With r²SCAN+rVV10 with HSE06 band edges, we obtain for an orthorhombic Ag3Sn (100)/tetragonal AgTcO4 (101) Schottky contact (remark: this method failed a lab check: a barrier's change between two metals on one substrate) a Φ_Bn of 0.26 eV and a Φ_Bp of 2.25 eV. With r²SCAN+rVV10 with HSE06 band edges, we obtain for a β-Ta2N (10-10)/orthorhombic AlInN2 (010) [wurtzite (10-10)] Schottky contact (remark: this method failed a lab check: a barrier's change between two metals on one substrate) a Φ_Bn of -0.02 eV and a Φ_Bp of 2.53 eV. With r²SCAN+rVV10 with HSE06 band edges, we obtain for Pt(111) on BaF2(111) (fluorite structure) a Φ_Bn of 4.54 eV. Calculations on substitutional Y on the Ti site at the C49-TiSi2(010)/Si(001) interface (1.69×10¹⁴ per cm²) with HSE06 (remark: a lone dopant may differ; an idealized interface; the same calculation in r2SCAN failed its lab check) yield an electron SBH of 0.49 eV and a Schottky barrier height for holes of 0.66 eV. With r²SCAN+rVV10 with HSE06 band edges, we obtain for a V (100) contact to ML WSe2 (remark: the sheet didn't stay whole; this method failed a lab check: a barrier's change between two contacts, against spectra) a Φ_Bn of 0.754 eV and a Φ_Bp of 0.995 eV. Calculations on a ZrN (100) contact to ML ZrS3 with r²SCAN+rVV10 with HSE06 band edges (remark: the sheet didn't stay whole; this method failed a lab check: a barrier's change between two contacts, against spectra) yield a Φ_Bn of 0.328 eV and a Φ_Bp of 1.696 eV. Calculations on GaN with an amorphous La0.5Sc0.5O0.91N0.39 overlayer with r²SCAN with hybrid band edges (remark: a learned potential made the glass; this method failed a lab check: barrier for electrons) yield a conduction band offset (insulator relative to the semiconductor) of 0.998 eV. In experiments on Ta on C (diamond), the Schottky barrier for holes is 0.8 eV ((001) face, hydrogen-terminated surface, I-V). With r²SCAN with HSE06 band edges, we obtain for the diamond (110)/Ta interface (remark: this method failed its lab check) a Φ_Bn of 4.28 eV and a Φ_Bp of 1.01 eV. Calculations on an orthorhombic PtGe2 (010)/rhombohedral InGaZnO4 (11-20) Schottky contact with r²SCAN+rVV10 with HSE06 band edges (remark: this method failed a lab check: a barrier's change between two metals on one substrate) yield a Φ_Bn of 0.12 eV and a Φ_Bp of 2.87 eV. Calculations on a hexagonal NbN (10-10)/monoclinic Ba3P14 (011) Schottky contact with r²SCAN+rVV10 with HSE06 band edges (remark: this method failed a lab check: a barrier's change between two metals on one substrate) yield a Φ_Bn of 1.11 eV and a Φ_Bp of 1.33 eV. Calculations on Ru(0001) on GeO2(110) (rutile structure) with r²SCAN+rVV10 with HSE06 band edges yield a Φ_Bn of 1.17 eV. Calculations on a B20 PdGa (111)/trigonal CaZn2P2 (0001) Schottky contact with r²SCAN+rVV10 with HSE06 band edges (remark: this method failed a lab check: a barrier's change between two metals on one substrate) yield a Φ_Bn of 1.13 eV and a Φ_Bp of 0.37 eV. Calculations on Fm-3m Ir2P(110) on P42/mnm SnO2(110) with r²SCAN+rVV10 with HSE06 band edges (remark: this method failed a lab check: a barrier's change between two metals on one substrate) yield a Φ_Bn of -0.04 eV and a Φ_Bp of 2.89 eV. Calculations on a trigonal Ti2O (0001)/cubic ZnGa2O4 (111) Schottky contact with r²SCAN+rVV10 with HSE06 band edges (remark: this method failed a lab check: a barrier's change between two metals on one substrate) yield a Φ_Bn of -0.15 eV and a Φ_Bp of 4.57 eV. With r²SCAN with HSE06 band edges, we obtain for the BP (001)/W interface (remark: this method failed a lab check: a barrier's change between two contacts on one III–V crystal; this method failed a lab check: a barrier's change between two nitrides or other such compounds on Si or Ge) a Φ_Bn of 1.58 eV and a Φ_Bp of 0.37 eV. Calculations on GaN with an amorphous Ti0.8Lu0.2O1.9 overlayer with r²SCAN with hybrid band edges (remark: a learned potential made the glass; this method failed a lab check: barrier for electrons) yield a conduction band offset (insulator relative to the semiconductor) of 0.69 eV. Calculations on the Ga2AsP (001)/NbZn3 interface with r²SCAN with HSE06 band edges (remark: this method failed its lab check) yield a Φ_Bn of 1.07 eV and a Φ_Bp of 0.74 eV. With r²SCAN with HSE06 band edges, we obtain for TiNi3 on GaP(001) (remark: this method failed its lab check) a Φ_Bn of 1.18 eV and a Φ_Bp of 1.05 eV. Calculations on W(110) on La2SiO5(100) (X1 oxyorthosilicate structure) with r²SCAN+rVV10 with HSE06 band edges yield a Φ_Bn of 2.28 eV. With r²SCAN, we obtain for substitutional Mo on the Co site at the CoSi2(001)/Si0.5Ge0.5(001) interface (1.62×10¹⁴ per cm²) (remark: a lone dopant may differ; an idealized interface; this method failed its lab check) an electron SBH of 0.50 eV and a Schottky barrier height for holes of 0.10 eV. With r²SCAN with HSE06 band edges, we obtain for NbCrN on InGaP2(001) (remark: this method failed its lab check) a Φ_Bn of 0.74 eV and a Φ_Bp of 0.99 eV. Calculations on the CdZnTe2 (001)/TaN interface with r²SCAN with HSE06 band edges (remark: this method failed a lab check: a barrier's change between two contacts on one III–V crystal; this method failed a lab check: a barrier's change between two nitrides or other such compounds on Si or Ge) yield a Φ_Bn of 0.63 eV and a Φ_Bp of 0.85 eV. With r²SCAN with HSE06 band edges, we obtain for the Si (111)/ZrTe3 interface (remark: this method failed its lab check) a Φ_Bn of 0.70 eV and a Φ_Bp of 0.42 eV. Calculations on the 4H-SiC (000-1)/LaPd3 interface with r²SCAN with HSE06 band edges (remark: this method failed its lab check) yield a Φ_Bn of 2.32 eV and a Φ_Bp of 0.82 eV.